## subsurface N_i in W(100), 1.2 N/nm², most stable site at depth ≤ 2.15 Å
rev-vdW-DF2 results
vertical offset of N above the highest atoms of the clean substrate: -2.80 Å
N–W nearest-neighbour distance: 1.99 Å
Bader charge of the nitrogen atom: -1.51 e

## TiSi<sub>2</sub>(131) (C54 structure) with mixed Si/Ti termination and subsurface interstitial N, axes a < b < c, the most weakly bound atom of an adsorbed layer of 5.4 N atoms/nm² (4 per cell), with the others left on the surface, most stable site up to 2.15 Å deep
rev-vdW-DF2 results
remark: metastable, as a structure with a displaced host atom lies lower
vertical offset of N above the highest atoms of the clean substrate: -1.40 Å
N–Si nearest-neighbour distance: 1.77 Å
N–Ti nearest-neighbour distance: 2.00 Å
distance from N to its nearest N neighbor in the adlayer: 2.88 Å
Bader charge of the nitrogen atom: -2.05 e